S_Ru at the Σ3 (112)[11̄0] STGB in CsCl-type RuAl, on a Ru site at a distance of 1.3 Å from the grain boundary plane, 1 solute atom per 0.87 nm² of boundary | r²SCAN (remark: not checked against measurements; the host has moments that may be an artifact) | segregation energy relative to a substitutional site in bulk RuAl (negative = favorable segregation) -0.97 eV